Simulation summary

With r2SCAN+rVV10, we obtain for the reaction GeH4(g) + Cl* → H* + GeH3Cl(g) (exchange with a surface group; the two bonds swap partners) at a surface Si atom on biaxially strained Cl-covered Si(001)-(2×1), ε = −3.0% (in-plane supercell area 2.22 nm²) a ZPE(TS) − ZPE(adsorbed state) of 0.00 eV, a zero-point vibrational energy (ZPVE) correction to the TS energy, relative to the separated reactants of 0.02 eV, a ZPE(adsorbed state before reaction) − ZPE(separated reactants) of 0.02 eV and a change in zero-point energy from the separated reactants to the separated products of 0.03 eV.

Calculations on the reaction O-H* + O-BCl2* → (O)2BCl* + HCl (later ligand exchange; following O-H* + BCl3 → O-BCl2* + HCl; the grafted B is bonded to one O and one OH of the surface) on amorphous SiO2 with a surface OH concentration of 4.1 per nm² (in-plane supercell area 1.45 nm²) with r2SCAN+rVV10 (remark: one patch of a glass that a learned potential made) yield a ΔE_ZPE of activation of -0.06 eV and a zero-point energy correction to the reaction energy to the separated products of -0.14 eV.